HSE06 + spin-orbit coupling run on Ag2GeF6 (P21/c), electrons finished: 300 K Seebeck coefficient when doped to 1e+18 carriers per cubic centimeter = -404 μV/K, 300 K Seebeck coefficient when doped to 1e+19 carriers per cubic centimeter = -213 μV/K, 300 K Seebeck coefficient when doped to 1e+20 carriers per cubic centimeter = -68 μV/K